Computed values

CaMgTe₂ [P3m1]
functional: HSE
calculated band gap: 2.50 eV

Br₂Co₂Te [I4̄m2]
functional: HSE
calculated band gap: 2.28 eV

BaMoO3 [P63/mmc]
functional: r²SCAN
calculated band gap: 0.00 eV

Al₂O₅Sn₂ [P2₁]
functional: r2SCAN+rVV10
calculated band gap: 2.11 eV

Cr₆S₇Se₂ [Cc]
functional: r2SCAN+rVV10
calculated band gap: 0.00 eV

MgSn18S41 [P1]
functional: HSE
calculated band gap: 1.76 eV

Fe₃Ni₂ [C2/m]
functional: GGA-PBEsol
calculated band gap: 0.00 eV

RbKS2 [P-62m]
functional: GW (G0W0 from HSE06)
calculated band gap: 4.26 eV

AsLiMn [P4/nmm]
functional: r2SCAN+rVV10
calculated band gap: 0.72 eV

BeCl₄Li₂ [Pmn2₁]
functional: r2SCAN0
calculated band gap: 8.06 eV

BiIn₂Sb [Cmmm]
functional: r2SCAN+rVV10
calculated band gap: 0.00 eV

LaSr [Pm3̄m]
functional: r²SCAN
calculated band gap: 0.00 eV